First-principles data

## Sn2Zn2SbAs3 (space group C2, #5)
hybrid DFT (HSE06) results
calculated band gap: 0.5 eV

## Nb3Sc11O24 (space group P1, #1)
DFT (r2SCAN) results
mean Bader basin volume (Sc): 8.4 Å³
mean Bader basin volume (Nb): 9.0 Å³
mean Bader basin volume (O): 12.9 Å³

## Mg3TeSe2 (space group Cc, #9)
hybrid DFT (HSE06) results
calculated least direct gap: 3.26 eV
calculated band gap with spin-orbit coupling: 3.09 eV
calculated least direct gap with spin-orbit coupling: 3.09 eV

## TaNb3Ga2 (space group Cmmm)
DFT (r2SCAN) results
colour CIELAB (L*): 80
colour CIELAB (a*): 0.00
colour CIELAB (b*): 3
colour CIELAB (C*): 3

## Ba2CaGa3Sn4 (space group P-4m2)
DFT (r2SCAN) results
interband ε2 (3 eV): 15
interband ε2 (5 eV): 5.4

## Rb3AuSn4 (space group Pmmn)
DFT (r2SCAN) results
electrons per atom (filled shells, Rb 4p): 6.0
band centre from the valence band top (filled shells, Rb 4p): -12.16 eV
electrons per atom (filled shells, Au 5d): 9.7
band centre from the valence band top (filled shells, Au 5d): -3.94 eV
electrons per atom (filled shells, Sn 5s): 1.6
band centre from the valence band top (filled shells, Sn 5s): -6.20 eV

## PtPdBaSb2 (space group I4/mmm, #139)
r²SCAN+rVV10 results
bulk modulus: 89 GPa

## InRh2Ba2 (space group C2/c, #15)
DFT (r2SCAN) results
nearest neighbours (Rh–Rh): 2.66 Å
nearest neighbours (Rh–In): 2.77 Å
nearest neighbours (Ba–Rh): 3.18 Å

## LiAgGa2Te4 (space group I-4)
r²SCAN+rVV10 shifted to the HSE06 gap results
refractive index at 589 nm (across c): 3.33
refractive index at 589 nm (along c): 3.35

## Zn2Pt5Ba5 (space group C2/m, #12)
DFT (r2SCAN) results
plasma frequency: 2.09 eV
rms Fermi velocity: 4.39 ×10⁵ m/s
resistivity times mean free path: 51.2 ×10⁻¹⁶ Ω m²
lowest plasma frequency: 1.62 eV
highest plasma frequency: 2.55 eV
resistivity times mean free path along best axis: 34.0 ×10⁻¹⁶ Ω m²

## (NH4)2Mn(H2P2O7)2·2H2O (space group P-1, #2)
r²SCAN+U+rVV10 results
net magnetic moment: 0.1 μB/atom

## SnGaPd6Ba2 (space group C2/m, #12)
DFT (r2SCAN) results
elastic constant (C11): 106 GPa
elastic constant (C12): 59.9 GPa
elastic constant (C13): 58.6 GPa
elastic constant (C22): 106 GPa
elastic constant (C23): 56.9 GPa
elastic constant (C33): 115 GPa

## MgCaBaF6 (space group P-31c, #163)
DFT (r2SCAN) results
mean electron effective mass: 0.57 m_e

## Ti4InC2Te (space group P-6m2)
DFT (r2SCAN) results
reflectance (450 nm): 44 %
reflectance (550 nm): 45 %
reflectance (633 nm): 52 %
reflectance (650 nm): 52 %

## AlGaZn (space group I4mm, #107)
DFT (r2SCAN) results
interband ε2 (3 eV): 7.2
interband ε2 (5 eV): 1.1

## Ti4GeN2 (space group Cmcm, #63)
DFT (r2SCAN) results
quadrupole coupling size (N): 0.570 MHz
highest NQR line (N): 0.528 MHz